{"compound": "monoclinic Mo₂Se₇TeW₂", "space_group": "Pm", "system": "-0.75% equibiaxial strain in (100)", "method": "rev-vdW-DF2", "volume [Å³/atom]": 21}